First-principles data

Formula & Space group & Case & Functional & Volume [Å³ per atom] \\
\hline
CoMnAs4 & P2/m, monoclinic & under biaxial strain of -2% in the (001) plane & DFT-PBEsol & 15 \\
ZrCs2Br3I3 & R3m, rhombohedral & under biaxial strain of +3% in the (0001) plane & MACE-MPA-0 (machine-learned potential) & 46 \\